Calculated properties

[HSE06] Ni3Ag3Sn2 (R-3m), (11-20) surface, 4.3 Å film: computed band gap = 0.00 eV
[HSE06] EuFe2P2 (I4/mmm, #139): density of states within about 0.4 eV of the Fermi level = 0.342 states/eV per atom, spin polarisation near the Fermi level = 23.34 %, largest spin moment on one atom = 6.883 μB
[HSE06] LuPdAs (P31m, #157), neutral H_i, 27-atom cell, from the pure elements (remark: doubtful: it includes the strain energy of another functional's geometry): formation energy = 1.21 eV
[PBEsol] Zn4Al (C2/m, #12): volume = 14.6 Å³ per atom
[optB88-vdW] Rb5KAsBi (P3m1, #156) (remark: doubtful: it includes the strain energy of another functional's geometry): formation energy = -0.40 eV per atom
[r2SCAN] ordered Mg0.5Zn0.5O (P2/m, #10), neutral F_i, 32-atom cell: largest shift of a host atom = 0.468 Å
[PET-OMAD-S (machine-learned potential)] CaIrB (C2/m) (remark: doubtful; without LO-TO splitting): highest zone-center phonon frequency = 858 cm⁻¹
[MS0] Ti8AlC4 (I4/m), neutral Ti vacancy (site 2 of 2), 26-atom cell, from the pure elements (remark: doubtful: it includes the strain energy of another functional's geometry): formation energy = 4.73 eV
[HSE06] BaPdP (I41md, #109) (remark: doubtful: it includes the strain energy of another functional's geometry): formation energy = -1.03 eV per atom
[PBEsol+DMFT] Mn2CoGe (F-43m, #216): largest lasting moment of a d shell in the paramagnet = 3.318 μB, largest instantaneous moment of a d shell = 3.522 μB
[HSE06] CaSn4Se6, slab cut parallel to the (100) plane, about 9 Å thick (on the ordered crystal's own axes), with S for the outermost Se: work function = 4.88 eV
[HSE06] ordered Ta1.5Nb0.5Mo (110) surface (P4/mmm, #123), 6.8 Å film (remark: doubtful): density of states within about 0.2 eV of the Fermi level = 0.801 states/eV per atom
[HSE06] SrMg2AuGa (I4mm, #107): density of states within about 0.4 eV of the Fermi level = 0.509 states/eV per atom
[PET-MAD-S 1.6 (machine-learned potential)] TaVWSi6 (010) surface (Fmm2, #42), 15.8 Å film: surface energy = 2.04 J/m²
[PBEsol] Ca2RuPt3Si4 (P-4m2, #115), neutral V_Pt (4-fold site), 40-atom cell: density of states within about 0.4 eV of the Fermi level = 0.431 states/eV per atom
[r2SCAN+SOC] HfNb3V2N6 (P3m1, #156), Ti_Hf, 1 in 4: density of states within about 0.4 eV of the Fermi level = 0.319 states/eV per atom
[BEEF-vdW] IrCo5Ni (I4mm, #107): density of states within about 0.2 eV of the Fermi level = 1.245 states/eV per atom, spin polarisation near the Fermi level = -46.32 %, largest spin moment on one atom = 1.711 μB
[PBEsol] ScZrTaO6 (P42nm), (100) surface, 9.6 Å film: electron affinity = 4.17 eV
[HSE12s] UCu2As2 (11-20) surface (P-3m1, #164), 4.0 Å film (remark: doubtful): computed band gap = 0.81 eV
[AM05] ordered Hf0.5Zr0.5Ag (Cmm2, #35): computed band gap = 0.00 eV
[PBEsol] Sc4IrCoNi2 (R-3m, #166): volume = 15.3 Å³ per atom
[HSE06+D3] H2Cd2O3 (P-3m1, #164): lattice constant a = 3.419 Å, lattice constant c = 7.704 Å, density = 5.852 g/cm³, mean distance to the nearest neighbour = 1.543 Å, mean spacing of the layers = 7.704 Å
[r2SCAN] CaRh2Si2 (I4/mmm, #139), Al_Si, 1 in 10: lattice constant a = 4.092 Å, lattice constant c = 10.02 Å, mean distance from the doped site to its 5 nearest neighbours = 2.475 Å, change in volume per atom = 1.088 %
[r2SCAN] Fe3Co4Al (P4/mmm, #123), Ru_Co, 1 in 16 (remark: doubtful): net spin moment of the cell = 58.58 μB